{"formula": "ScCo3Si2", "sg": "No. 191", "case": "(11-21) surface, terminated by a half-occupied layer of Co, with ScCo2Si2 beneath", "xc": "DFT (r2SCAN)", "E_vac − E_F [eV]": 4.75}